{"compound": "Ni3Si", "space_group": "Pm-3m", "system": "Br trapped at a vacancy of Si, Br next to 12 Ni, including the vacancy's formation, Br taken from HBr with release of H2, removed Si referred to the pure element", "method": "r²SCAN", "remark": "not checked against measurements", "energy of solution ΔE_sol (ZPE not included) [eV]": 5.38, "ZPE-corrected solution energy [eV]": 5.37}
{"compound": "wurtzite aluminum nitride", "system": "O–Ge defect pair (O_N–Ge_Al), charge -1, spin 1/2, about C1 symmetry, nucleus: Al with 4 N at 1.85 to 1.90 Å, 3.14 Å from the atom with the most spin", "method": "r2SCAN on HSE06 geometries", "remark": "this charge is never the stable one; the isotropic part lacks core polarization", "a_iso(²⁷Al) [MHz]": 18.9, "²⁷Al anisotropic hyperfine constant b (A∥ = a + 2b) [MHz]": 0.86}